Simulation summary

compound & symmetry & functional & result \\
\hline
tetragonal SrIrPdGa$_2$ & P4/nmm & r2SCAN & ε$_2$ at 3 eV excluding the intraband (Drude) term 9.4; ε$_2$ at 5 eV excluding the intraband (Drude) term 4.4 \\
monoclinic Mg$_4$Sc$_3$S$_8$ & C2/m & r2SCAN & ε$_2$ at 3 eV excluding the intraband (Drude) term 0.66; ε$_2$ at 5 eV excluding the intraband (Drude) term 5.9 \\
monoclinic La$_6$RhPt$_5$ & C2/m & r2SCAN & ε$_2$ at 3 eV excluding the intraband (Drude) term 14; ε$_2$ at 5 eV excluding the intraband (Drude) term 8.0 \\
Y2Ni3 & Immm & r2SCAN & ε$_2$ at 3 eV excluding the intraband (Drude) term 13; ε$_2$ at 5 eV excluding the intraband (Drude) term 5.9 \\
monoclinic Mo$_5$Al & C2/m & r2SCAN & ε$_2$ at 0.5 eV excluding the intraband (Drude) term 81; ε$_2$ at 0.75 eV excluding the intraband (Drude) term 60; ε$_2$ at 1 eV excluding the intraband (Drude) term 58; ε$_2$ at 1.25 eV excluding the intraband (Drude) term 51; ε$_2$ at 1.5 eV excluding the intraband (Drude) term 41; ε$_2$ at 2 eV excluding the intraband (Drude) term 35 \\
tetragonal Sr$_2$RuRh$_3$Si$_4$ & P$\bar{4}$m2 & r2SCAN & ε$_2$ at 3 eV excluding the intraband (Drude) term 13; ε$_2$ at 5 eV excluding the intraband (Drude) term 5.8 \\
rhombohedral Sc$_8$Si$_3$Te$_4$Se & R$\bar{3}$m & r2SCAN & ε$_2$ at 3 eV excluding the intraband (Drude) term 9.6; ε$_2$ at 5 eV excluding the intraband (Drude) term 7.5 \\
cubic Ta$_3$Al$_2$N & P4$_1$32 & r2SCAN & ε$_2$ at 3 eV excluding the intraband (Drude) term 16; ε$_2$ at 5 eV excluding the intraband (Drude) term 10 \\
tetragonal Sr$_2$Au$_4$Sn$_3$Sb & P$\bar{4}$m2 & r2SCAN & ε$_2$ at 3 eV excluding the intraband (Drude) term 12; ε$_2$ at 5 eV excluding the intraband (Drude) term 5.9 \\
tetragonal CoNiGa$_2$ & P4/mmm & r2SCAN & ε$_2$ at 0.5 eV excluding the intraband (Drude) term 11; ε$_2$ at 0.75 eV excluding the intraband (Drude) term 9.8; ε$_2$ at 1 eV excluding the intraband (Drude) term 9.5; ε$_2$ at 1.25 eV excluding the intraband (Drude) term 9.3; ε$_2$ at 1.5 eV excluding the intraband (Drude) term 10; ε$_2$ at 2 eV excluding the intraband (Drude) term 10 \\
orthorhombic Zr$_4$Rh$_3$Cu & Pmmm & r2SCAN & ε$_2$ at 3 eV excluding the intraband (Drude) term 9.3; ε$_2$ at 5 eV excluding the intraband (Drude) term 12 \\
hexagonal Sc$_3$RhIn$_3$Si$_2$ & P$\bar{6}$2m & r2SCAN & ε$_2$ at 0.5 eV excluding the intraband (Drude) term 13; ε$_2$ at 0.75 eV excluding the intraband (Drude) term 9.8; ε$_2$ at 1 eV excluding the intraband (Drude) term 23; ε$_2$ at 1.25 eV excluding the intraband (Drude) term 20; ε$_2$ at 1.5 eV excluding the intraband (Drude) term 22; ε$_2$ at 2 eV excluding the intraband (Drude) term 19 \\
tetragonal LaMgCuSn$_2$ & I$\bar{4}$m2 & r2SCAN & ε$_2$ at 3 eV excluding the intraband (Drude) term 14; ε$_2$ at 5 eV excluding the intraband (Drude) term 8.7 \\
RuLa$_4$Cl$_5$ & C2/m, No. 12 & r2SCAN+rVV10 & ε$_2$ at 3 eV excluding the intraband (Drude) term 8.4; ε$_2$ at 5 eV excluding the intraband (Drude) term 4.2 \\
cubic ScNbCoRu & F$\bar{4}$3m & r2SCAN & ε$_2$ at 3 eV excluding the intraband (Drude) term 23; ε$_2$ at 5 eV excluding the intraband (Drude) term 15 \\
tetragonal MgNi$_4$As$_2$ & P4$_2$/mnm & r2SCAN & ε$_2$ at 3 eV excluding the intraband (Drude) term 13; ε$_2$ at 5 eV excluding the intraband (Drude) term 6.5 \\
La2In3Ga & Fmmm & r2SCAN & ε$_2$ at 0.5 eV excluding the intraband (Drude) term 11; ε$_2$ at 0.75 eV excluding the intraband (Drude) term 8.1; ε$_2$ at 1 eV excluding the intraband (Drude) term 14; ε$_2$ at 1.25 eV excluding the intraband (Drude) term 29; ε$_2$ at 1.5 eV excluding the intraband (Drude) term 29; ε$_2$ at 2 eV excluding the intraband (Drude) term 15 \\
trigonal La$_4$P$_2$Cl$_3$ & P$\bar{3}$m1 & r2SCAN+rVV10 & ε$_2$ at 0.5 eV excluding the intraband (Drude) term 28; ε$_2$ at 0.75 eV excluding the intraband (Drude) term 7.5; ε$_2$ at 1 eV excluding the intraband (Drude) term 5.7; ε$_2$ at 1.25 eV excluding the intraband (Drude) term 14; ε$_2$ at 1.5 eV excluding the intraband (Drude) term 3.4; ε$_2$ at 2 eV excluding the intraband (Drude) term 1.1 \\
orthorhombic La$_4$AsP$_2$S & Imma & r2SCAN+rVV10 & ε$_2$ at 3 eV excluding the intraband (Drude) term 6.3; ε$_2$ at 5 eV excluding the intraband (Drude) term 7.3 \\
cubic TiMnFeSn & F$\bar{4}$3m & r2SCAN & ε$_2$ at 0.5 eV excluding the intraband (Drude) term 46; ε$_2$ at 0.75 eV excluding the intraband (Drude) term 35; ε$_2$ at 1 eV excluding the intraband (Drude) term 20; ε$_2$ at 1.25 eV excluding the intraband (Drude) term 17; ε$_2$ at 1.5 eV excluding the intraband (Drude) term 18; ε$_2$ at 2 eV excluding the intraband (Drude) term 24 \\
tetragonal CaAu$_5$Al & I$\bar{4}$m2 & r2SCAN & ε$_2$ at 0.5 eV excluding the intraband (Drude) term 42; ε$_2$ at 0.75 eV excluding the intraband (Drude) term 48; ε$_2$ at 1 eV excluding the intraband (Drude) term 48; ε$_2$ at 1.25 eV excluding the intraband (Drude) term 30; ε$_2$ at 1.5 eV excluding the intraband (Drude) term 26; ε$_2$ at 2 eV excluding the intraband (Drude) term 17 \\
orthorhombic Ta$_4$BTe$_8$ & Pbam & r2SCAN+rVV10 & ε$_2$ at 0.5 eV excluding the intraband (Drude) term 21; ε$_2$ at 0.75 eV excluding the intraband (Drude) term 19; ε$_2$ at 1 eV excluding the intraband (Drude) term 13; ε$_2$ at 1.25 eV excluding the intraband (Drude) term 14; ε$_2$ at 1.5 eV excluding the intraband (Drude) term 11; ε$_2$ at 2 eV excluding the intraband (Drude) term 9.1 \\
rhombohedral Ba$_2$Pd$_6$InSi & R$\bar{3}$m & r2SCAN & ε$_2$ at 0.5 eV excluding the intraband (Drude) term 56; ε$_2$ at 0.75 eV excluding the intraband (Drude) term 44; ε$_2$ at 1 eV excluding the intraband (Drude) term 29; ε$_2$ at 1.25 eV excluding the intraband (Drude) term 30; ε$_2$ at 1.5 eV excluding the intraband (Drude) term 23; ε$_2$ at 2 eV excluding the intraband (Drude) term 16 \\
orthorhombic La$_3$Mg$_2$Pt$_2$AuIn & Amm2 & r2SCAN & ε$_2$ at 0.5 eV excluding the intraband (Drude) term 78; ε$_2$ at 0.75 eV excluding the intraband (Drude) term 42; ε$_2$ at 1 eV excluding the intraband (Drude) term 34; ε$_2$ at 1.25 eV excluding the intraband (Drude) term 25; ε$_2$ at 1.5 eV excluding the intraband (Drude) term 25; ε$_2$ at 2 eV excluding the intraband (Drude) term 19 \\